Calculated properties

The reaction Hf(NMe2)4 → HfC8H24N4(H)* (in which the surface's O-H bond parts, with what it took from the surface in brackets; Hf(NMe2)4 = tetrakis(dimethylamido)hafnium) at a full inhibitor layer of p-toluidine (bound by toluidine + OH* → C7H8N* + H2O; 4.2 per nm²) on amorphous HfO2 with 6.7 OH per nm² (1.19 nm² cell, gas at 10 Pa) was studied in transition-state theory on r2SCAN+rVV10 (remark: not checked against measurements; a higher saddle may lie on the way; one patch of a glass that a learned potential made; with estimated vibrations), where its Arrhenius activation energy of the reaction from the adsorbed state (250 °C) equals 3.13 eV, its log10 of the prefactor of the reaction from the adsorbed state in s⁻¹ (250 °C) equals 9.9, its log10 of the rate constant of the reaction from the adsorbed state in s⁻¹ (250 °C) equals -20.2 and its log10 of the forward rate per site in s⁻¹, ignoring the reverse reaction (250 °C) equals -29.9.
The reaction [C8H17O3P]H* + HfCp(NMe2)3 → [C8H17O3P]Hf(C5H5)(NMe2)2* + HNMe2 (HfCp(NMe2)3 = (cyclopentadienyl)tris(dimethylamido)hafnium) at a full inhibitor layer of octylphosphonic acid (bound by OctPO3H2 + OH* → PC8H18O3* + H2O; 4.1 per nm²) on amorphous SiO2 film surface with an areal OH density of 4.1/nm² (supercell area 1.45 nm², p_gas = 10 Pa) was studied in transition-state theory on rev-vdW-DF2//r2SCAN+rVV10 (remark: not checked against measurements; from a constrained structure, not a true saddle; one patch of a glass that a learned potential made; the slab has a lower form; with estimated vibrations), where its Arrhenius activation energy of the reaction from the adsorbed state (250 °C) equals 5.14 eV, its log10 of the rate constant of the reaction from the adsorbed state in s⁻¹ (250 °C) equals -39.3 and its log10 of the reaction probability per collision (250 °C) equals -53.5.